DFT results

According to r²SCAN, a (110)-oriented surface of IrSbAs [#14] (8.5 Å thick film) has a surface formation energy of 1.63 J/m².